First-principles data

Compound & Symmetry & Method & Calculated min. direct gap [eV] & Bandgap calculated with spin–orbit coupling (SOC) [eV] & Calculated min. direct gap (incl. SOC) [eV] \\
\hline
Ag2HfTe3 & C2/m & DFT-HSE06 & 1.16 & 0.89 & 1.10 \\